formula & symmetry & case & method & result \\
\hline
BaMg$_{2}$Ni$_{3}$ & P4/mmm & - & r2SCAN+rVV10 & density of states within about 0.2 eV of the Fermi energy 0.760 states/eV per atom \\
Mn$_{2}$AgAl$_{3}$ & P4/mmm & uniaxially strained by -3% along [001] & SCAN+rVV10 & density of states within about 0.2 eV of the Fermi energy 0.460 states/eV per atom; spin polarization near E$_{F}$ -15.37 %; largest local magnetic moment (spin contribution) 2.595 μ_B \\